Calculated properties

According to ωB97M(2)//PBE0-D3(BJ), the gas-phase reaction Al(C2H5)2I → AlH(C2H5)I + C2H4 (remark: the same calculation in ωB97M-V missed its lab check) has a ΔH_298K of reaction of 126.3 kJ/mol.
At the CCSD(T)//ωB97X-D3(BJ) level, the reaction Ge(SH)(g) + e⁻ → Ge⁺(g) + SH(g) + 2e⁻ (remark: not checked against measurements) shows a thermochemical threshold at 0 K of 11.06 eV.